cubic NiAl (nickel monoaluminide) (Pm-3m), vacancy-mediated Y diffusion, Y_Ni + V_Ni start, lowest-energy pair with Y on the Al site, rich limits from the elemental phases or spontaneous vacancy formation, competing phases ignored by RPBE on r²SCAN geometries (remark: the same calculation in r2SCAN missed its lab check; may not be converged with the cell's size; an upper bound; diffusion in real samples may be far faster) → E_a for diffusion, equilibrium c_v, Ni-rich 2.99 eV, E_a for diffusion, equilibrium c_v, Al-rich 1.95 eV